Calculated properties

| Compound | Theory | Interface energy E_int [J m-2] |
|---|---|---|
| InAlAs₂(001)–AuIn₂ interface | DFT-r2SCAN | 1.01 |
| InAlAs₂(110)–HfW₂ interface | DFT-r2SCAN | 0.78 |
| BAs(110)–YGa interface | DFT-r2SCAN | -0.93 |
| c-BN(110)–LaRu₂ interface | DFT-r2SCAN | 2.86 |
| diamond(001)–ErAs interface | DFT-r2SCAN | 4.82 |
| Si(111)–TaC interface | DFT-r2SCAN | 1.21 |
| diamond(001)–HfW₂ interface | DFT-r2SCAN | 3.84 |
| Si(110)–Er₃Si₅ interface, with La segregation | DFT-r2SCAN | -0.15 |
| H-terminated diamond(110)–RhBi₂ interface | DFT-r2SCAN | -0.29 |
| 6H-SiC(0001̄)–Y₅Ge₃ interface | DFT-r2SCAN | 1.39 |
| InP(110)–CuAl interface | DFT-r2SCAN | 0.99 |
| ZnS(110)–RhSn interface | DFT-r2SCAN | 1.29 |
| MoRh3 on Ge(110) | DFT-r2SCAN | -0.05 |
| ReSi on H-terminated diamond(001) | DFT-r2SCAN | 2.52 |
| 4H-SiC(0001̄)–BaSi₆ interface | DFT-r2SCAN | 1.00 |
| SiGe(110)–Al interface | DFT-r2SCAN | 0.97 |
| HfB2 on 4H-SiC(000-1) | DFT-r2SCAN | 1.56 |
| TaPt2 on AlGaN2(0001) | DFT-r2SCAN | 1.94 |
| 6H-SiC(0001)–NbIr₃ interface | DFT-r2SCAN | 1.43 |
| AlGaN₂(0001)–Ni₃Al interface | DFT-r2SCAN | 2.01 |
| CdS(0001)–Ir interface | DFT-r2SCAN | 1.46 |
| InAlAs₂(110)–YZn₃ interface | DFT-r2SCAN | 0.18 |
| InAlAs₂(110)–RuO₂ interface | DFT-r2SCAN | -2.87 |
| HfNi2Si2 on BeTe(001) | DFT-r2SCAN | 1.31 |